First-principles data

Calculations on diffusion of the interstitial C along the Σ11 (113)[1-10] symmetric tilt grain boundary in fluorite CoSi2 with r2SCAN (remark: not checked against measurements) yield a migration barrier (along [1-10]) of 1.23 eV and a migration barrier (along [33-2]) of 2.41 eV.